First-principles data

crystal	space group	case	theory	remark	IE (semilocal DFT) [eV]	depth of the conduction band minimum below the vacuum level in semilocal DFT [eV]
(112) Ba3AlHO4 surface	I4/mcm, #140	atoms: as cut	r2SCAN+rVV10	-	2.49	-1.66
(010) TlIn3O3(OH)5F surface	Pmn2_1, #31	-	r2SCAN+rVV10	-	8.17	6.76
(0001) LiAl(CO3)2 surface	R-3, #148	-	r2SCAN+rVV10	-	6.56	1.09
CsPrMgTe3	Cmcm	(010) surface, against: GaAs	r2SCAN+rVV10	4f levels left out	3.43	1.54
(111) LuBiO4 surface	P4/nbm, #125	-	r2SCAN+rVV10	a learned potential puts a cut that couldn't be used 0.12 J/m² lower	7.28	6.32
(010) TlGaO2(OH)2 surface	Pmn2_1, #31	-	r2SCAN+rVV10	-	7.38	5.92
(010) KAlTe2 surface	Fdd2, #43	against: water	r2SCAN+rVV10	-	5.14	2.38
(100) neodymium indate perovskite surface	-	against: InP	r2SCAN	about 0.5 eV less on a face of like energy; 4f levels left out	6.20	2.79